Relaxed structures from a DFT study of BCl3 adsorbed on bare Ag(111)

They can include metastable forms and reference structures, such as a clean host or a free molecule. Learned potentials proposed many of the starting structures, and made any amorphous part.

A slab (Ag64BCl3), relaxed in r2SCAN+rVV10 with the first 32 atoms held:
68
Lattice="11.5303 0 0 -5.7651 9.9855 0 0 0 28" pbc="T T F"
Ag 0 1.664 5
Ag 2.883 1.664 5
Ag 5.765 1.664 5
Ag 8.648 1.664 5
Ag -1.441 4.161 5
Ag 1.441 4.161 5
Ag 4.324 4.161 5
Ag 7.206 4.161 5
Ag -2.883 6.657 5
Ag 0 6.657 5
Ag 2.883 6.657 5
Ag 5.765 6.657 5
Ag -4.324 9.153 5
Ag -1.441 9.153 5
Ag 1.441 9.153 5
Ag 4.324 9.153 5
Ag 1.441 0.832 7.354
Ag 4.324 0.832 7.354
Ag 7.206 0.832 7.354
Ag 10.089 0.832 7.354
Ag 0 3.329 7.354
Ag 2.883 3.329 7.354
Ag 5.765 3.329 7.354
Ag 8.648 3.329 7.354
Ag -1.441 5.825 7.354
Ag 1.441 5.825 7.354
Ag 4.324 5.825 7.354
Ag 7.206 5.825 7.354
Ag -2.883 8.321 7.354
Ag 0 8.321 7.354
Ag 2.883 8.321 7.354
Ag 5.765 8.321 7.354
Ag 2.857 0.014 9.692
Ag 5.741 0.014 9.691
Ag 8.624 0.014 9.689
Ag 11.505 0.014 9.689
Ag 1.415 2.511 9.689
Ag 4.299 2.511 9.692
Ag 7.184 2.512 9.688
Ag 10.065 2.512 9.687
Ag -0.025 5.006 9.688
Ag 2.858 5.008 9.689
Ag 5.741 5.008 9.69
Ag 8.624 5.007 9.688
Ag -1.466 7.501 9.689
Ag 1.417 7.502 9.689
Ag 4.299 7.503 9.692
Ag 7.182 7.502 9.69
Ag -0.031 1.68 12.03
Ag 2.85 1.683 12.023
Ag 5.743 1.683 12.023
Ag 8.624 1.68 12.03
Ag -1.468 4.176 12.034
Ag 1.412 4.18 12.03
Ag 4.296 4.182 12.029
Ag 7.181 4.179 12.03
Ag -2.911 6.67 12.03
Ag -0.026 6.67 12.03
Ag 2.855 6.673 12.036
Ag 5.738 6.673 12.035
Ag -4.356 9.167 12.029
Ag -1.468 9.163 12.023
Ag 1.419 9.166 12.029
Ag 4.296 9.169 12.035
B 4.302 0.85 15.302
Cl 2.794 1.721 15.303
Cl 5.811 1.721 15.304
Cl -1.463 9.093 15.305

A slab (Ag64BCl3), relaxed in r2SCAN+rVV10 with the first 32 atoms held:
68
Lattice="11.5303 0 0 -5.7651 9.9855 0 0 0 28" pbc="T T F"
Ag 0 1.664 5
Ag 2.883 1.664 5
Ag 5.765 1.664 5
Ag 8.648 1.664 5
Ag -1.441 4.161 5
Ag 1.441 4.161 5
Ag 4.324 4.161 5
Ag 7.206 4.161 5
Ag -2.883 6.657 5
Ag 0 6.657 5
Ag 2.883 6.657 5
Ag 5.765 6.657 5
Ag -4.324 9.153 5
Ag -1.441 9.153 5
Ag 1.441 9.153 5
Ag 4.324 9.153 5
Ag 1.441 0.832 7.354
Ag 4.324 0.832 7.354
Ag 7.206 0.832 7.354
Ag 10.089 0.832 7.354
Ag 0 3.329 7.354
Ag 2.883 3.329 7.354
Ag 5.765 3.329 7.354
Ag 8.648 3.329 7.354
Ag -1.441 5.825 7.354
Ag 1.441 5.825 7.354
Ag 4.324 5.825 7.354
Ag 7.206 5.825 7.354
Ag -2.883 8.321 7.354
Ag 0 8.321 7.354
Ag 2.883 8.321 7.354
Ag 5.765 8.321 7.354
Ag 2.857 0.014 9.687
Ag 5.74 0.015 9.689
Ag 8.624 0.015 9.69
Ag 11.507 0.014 9.688
Ag 1.417 2.508 9.688
Ag 4.3 2.51 9.689
Ag 7.182 2.511 9.691
Ag 10.064 2.51 9.69
Ag -0.025 5.007 9.692
Ag 2.859 5.007 9.691
Ag 5.742 5.007 9.689
Ag 8.622 5.007 9.689
Ag -1.467 7.504 9.689
Ag 1.417 7.504 9.692
Ag 4.301 7.505 9.689
Ag 7.182 7.504 9.688
Ag -0.028 1.678 12.03
Ag 2.857 1.677 12.03
Ag 5.738 1.68 12.035
Ag 8.62 1.68 12.035
Ag -1.474 4.175 12.029
Ag 1.414 4.171 12.023
Ag 4.302 4.174 12.029
Ag 7.179 4.177 12.035
Ag -2.914 6.673 12.03
Ag -0.033 6.676 12.023
Ag 2.86 6.676 12.023
Ag 5.741 6.673 12.03
Ag -4.351 9.169 12.034
Ag -1.471 9.173 12.03
Ag 1.413 9.175 12.029
Ag 4.298 9.172 12.03
Cl 1.401 4.116 15.307
B 1.4 5.858 15.302
Cl -0.109 6.728 15.301
Cl 2.908 6.731 15.304

A slab (Ag64BCl3), relaxed in r2SCAN+rVV10 with the first 32 atoms held:
68
Lattice="11.5303 0 0 -5.7651 9.9855 0 0 0 28" pbc="T T F"
Ag 0 1.664 5
Ag 2.883 1.664 5
Ag 5.765 1.664 5
Ag 8.648 1.664 5
Ag -1.441 4.161 5
Ag 1.441 4.161 5
Ag 4.324 4.161 5
Ag 7.206 4.161 5
Ag -2.883 6.657 5
Ag 0 6.657 5
Ag 2.883 6.657 5
Ag 5.765 6.657 5
Ag -4.324 9.153 5
Ag -1.441 9.153 5
Ag 1.441 9.153 5
Ag 4.324 9.153 5
Ag 1.441 0.832 7.354
Ag 4.324 0.832 7.354
Ag 7.206 0.832 7.354
Ag 10.089 0.832 7.354
Ag 0 3.329 7.354
Ag 2.883 3.329 7.354
Ag 5.765 3.329 7.354
Ag 8.648 3.329 7.354
Ag -1.441 5.825 7.354
Ag 1.441 5.825 7.354
Ag 4.324 5.825 7.354
Ag 7.206 5.825 7.354
Ag -2.883 8.321 7.354
Ag 0 8.321 7.354
Ag 2.883 8.321 7.354
Ag 5.765 8.321 7.354
Ag 2.857 0.015 9.689
Ag 5.741 0.014 9.694
Ag 8.625 0.015 9.689
Ag 11.506 0.015 9.687
Ag 1.415 2.512 9.688
Ag 4.299 2.512 9.689
Ag 7.184 2.512 9.689
Ag 10.066 2.511 9.689
Ag -0.024 5.005 9.689
Ag 2.857 5.006 9.687
Ag 5.741 5.007 9.691
Ag 8.624 5.007 9.688
Ag -1.466 7.502 9.69
Ag 1.418 7.502 9.689
Ag 4.3 7.503 9.691
Ag 7.182 7.503 9.691
Ag -0.027 1.68 12.034
Ag 2.851 1.683 12.028
Ag 5.737 1.687 12.023
Ag 8.625 1.682 12.028
Ag -1.468 4.177 12.034
Ag 1.414 4.177 12.034
Ag 4.295 4.181 12.031
Ag 7.18 4.18 12.031
Ag -2.912 6.671 12.031
Ag -0.026 6.668 12.028
Ag 2.858 6.67 12.031
Ag 5.738 6.673 12.037
Ag -4.354 9.169 12.031
Ag -1.474 9.167 12.024
Ag 1.42 9.166 12.023
Ag 4.301 9.169 12.031
B 5.75 0.027 15.304
Cl 5.723 1.769 15.305
Cl -1.511 9.119 15.306
Cl 1.506 9.165 15.308

A slab (Ag64BCl3), relaxed in rev-vdW-DF2 with the first 32 atoms held:
68
Lattice="11.6167 0 0 -5.8084 10.0604 0 0 0 28.21" pbc="T T F"
Ag 0 1.676 5.037
Ag 2.905 1.676 5.037
Ag 5.808 1.676 5.037
Ag 8.713 1.676 5.037
Ag -1.452 4.192 5.037
Ag 1.452 4.192 5.037
Ag 4.356 4.192 5.037
Ag 7.26 4.192 5.037
Ag -2.905 6.707 5.037
Ag 0 6.707 5.037
Ag 2.905 6.707 5.037
Ag 5.808 6.707 5.037
Ag -4.356 9.222 5.037
Ag -1.452 9.222 5.037
Ag 1.452 9.222 5.037
Ag 4.356 9.222 5.037
Ag 1.452 0.838 7.409
Ag 4.356 0.838 7.409
Ag 7.26 0.838 7.409
Ag 10.165 0.838 7.409
Ag 0 3.354 7.409
Ag 2.905 3.354 7.409
Ag 5.808 3.354 7.409
Ag 8.713 3.354 7.409
Ag -1.452 5.869 7.409
Ag 1.452 5.869 7.409
Ag 4.356 5.869 7.409
Ag 7.26 5.869 7.409
Ag -2.905 8.383 7.409
Ag 0 8.383 7.409
Ag 2.905 8.383 7.409
Ag 5.808 8.383 7.409
Ag 2.88 0.013 9.762
Ag 5.786 0.013 9.762
Ag 8.691 0.013 9.762
Ag 11.593 0.013 9.762
Ag 1.428 2.529 9.761
Ag 4.333 2.53 9.762
Ag 7.24 2.53 9.76
Ag 10.142 2.529 9.761
Ag -0.024 5.043 9.761
Ag 2.881 5.044 9.762
Ag 5.786 5.044 9.763
Ag 8.69 5.043 9.761
Ag -1.475 7.556 9.761
Ag 1.43 7.558 9.762
Ag 4.333 7.559 9.764
Ag 7.237 7.558 9.763
Ag -0.027 1.692 12.124
Ag 2.876 1.693 12.115
Ag 5.787 1.693 12.113
Ag 8.69 1.692 12.123
Ag -1.477 4.206 12.127
Ag 1.426 4.208 12.123
Ag 4.331 4.21 12.122
Ag 7.236 4.208 12.123
Ag -2.93 6.72 12.124
Ag -0.024 6.72 12.123
Ag 2.879 6.722 12.128
Ag 5.783 6.722 12.127
Ag -4.384 9.236 12.123
Ag -1.477 9.233 12.114
Ag 1.43 9.235 12.122
Ag 4.331 9.237 12.127
Cl 5.894 1.737 15.547
Cl -1.426 9.174 15.55
B 4.38 0.862 15.555
Cl 2.866 1.735 15.552

A slab (Ag64BCl3), relaxed in vdW-DF2 with the first 32 atoms held:
68
Lattice="12.2405 0 0 -6.1203 10.6006 0 0 0 29.7248" pbc="T T F"
Ag 0 1.767 5.308
Ag 3.061 1.767 5.308
Ag 6.12 1.767 5.308
Ag 9.181 1.767 5.308
Ag -1.53 4.417 5.308
Ag 1.53 4.417 5.308
Ag 4.59 4.417 5.308
Ag 7.65 4.417 5.308
Ag -3.061 7.067 5.308
Ag 0 7.067 5.308
Ag 3.061 7.067 5.308
Ag 6.12 7.067 5.308
Ag -4.59 9.717 5.308
Ag -1.53 9.717 5.308
Ag 1.53 9.717 5.308
Ag 4.59 9.717 5.308
Ag 1.53 0.883 7.807
Ag 4.59 0.883 7.807
Ag 7.65 0.883 7.807
Ag 10.71 0.883 7.807
Ag 0 3.534 7.807
Ag 3.061 3.534 7.807
Ag 6.12 3.534 7.807
Ag 9.181 3.534 7.807
Ag -1.53 6.184 7.807
Ag 1.53 6.184 7.807
Ag 4.59 6.184 7.807
Ag 7.65 6.184 7.807
Ag -3.061 8.834 7.807
Ag 0 8.834 7.807
Ag 3.061 8.834 7.807
Ag 6.12 8.834 7.807
Ag 3.051 0.003 10.289
Ag 6.115 0.003 10.288
Ag 9.175 0.004 10.291
Ag 12.232 0.004 10.292
Ag 1.52 2.656 10.29
Ag 4.583 2.656 10.289
Ag 7.647 2.656 10.289
Ag 10.704 2.655 10.291
Ag -0.008 5.303 10.291
Ag 3.052 5.306 10.292
Ag 6.114 5.306 10.293
Ag 9.174 5.304 10.292
Ag -1.537 7.95 10.288
Ag 1.524 7.953 10.291
Ag 4.583 7.954 10.294
Ag 7.642 7.953 10.292
Ag -0.004 1.768 12.803
Ag 3.054 1.77 12.786
Ag 6.123 1.77 12.781
Ag 9.18 1.768 12.802
Ag -1.532 4.418 12.806
Ag 1.527 4.419 12.804
Ag 4.587 4.42 12.8
Ag 7.649 4.419 12.802
Ag -3.063 7.067 12.802
Ag -0.001 7.066 12.801
Ag 3.057 7.068 12.806
Ag 6.117 7.068 12.805
Ag -4.595 9.718 12.8
Ag -1.532 9.712 12.78
Ag 1.53 9.717 12.798
Ag 4.587 9.719 12.806
B 4.66 0.81 16.489
Cl 3.121 1.665 16.488
Cl 6.169 1.716 16.477
Cl -1.431 9.651 16.473

The free adsorbate (BCl3), relaxed in rev-vdW-DF2:
4
BCl3
B 0.001 0.001 -0.001
Cl -1.66 -0.537 -0.055
Cl 0.899 -0.108 1.492
Cl 0.76 0.644 -1.436

The free adsorbate (BCl3), relaxed in vdW-DF2:
4
BCl3
B 0 0 0
Cl -1.673 -0.541 -0.058
Cl 0.909 -0.107 1.503
Cl 0.765 0.648 -1.445
